Calculations on the (11$\bar{2}$0) face of magnesium silicon arsenide in P3m1 (thickness t = 10.1 Å) with GGA-PBEsol yield an average distance from each atom to its closest neighbor of 2.364 Å, a separation of the film's two opposite outermost atomic planes of 9.137 Å and a minimum distance between any two atoms of 2.230 Å. With r²SCAN, we obtain for the (100) face of palladium nickel indium antimonide (PdNiInSb) in Pmn2$_{1}$ (thickness t = 7.3 Å) an average distance from each atom to its closest neighbor of 2.547 Å, a separation of the film's two opposite outermost atomic planes of 5.987 Å and a minimum distance between any two atoms of 2.426 Å.